## near-interface V_O–N defect in the o-Hf0.5Zr0.5O2(100)/a-SiO2 stack, 0.3 Å into the orthorhombic Hf0.5Zr0.5O2 from interface 1
TASK results
remark: one site in one model; a metastable level in HSE06; the passivant doesn't stay bonded at the defect; includes a wider rearrangement of the stack; its depth differs with its charge; the same calculation in HSE06 missed its lab check
transition level above valence band of orthorhombic Hf0.5Zr0.5O2 (+5/+4): 1.50 eV